DFT results

crystal  symmetry  method  result  experiment
TaOCl₂ (tantalum oxydichloride)  P6/mmm  DFT-r2SCAN  theoretical density 3.69 g/cm^3; decomposition energy (negative if stable) 66 meV atom⁻¹; cohesive energy of the solid 5.40 eV/atom  -
rock-salt LiCl  Fm-3m  DFT-HSE06  calculated smallest direct band-gap energy Eg,dir 7.78 eV  band gap 9.5 eV (rock-salt, approximate)
BrCl (bromine(I) chloride)  P1̄  r2SCAN+rVV10  formation enthalpy -0.02 eV/atom  -
KAlSi₃O₈  Cm  r2SCAN0  formation enthalpy -3.11 eV/atom  KAlSi3O8 (K-feldspar): formation enthalpy -3971 kJ/mol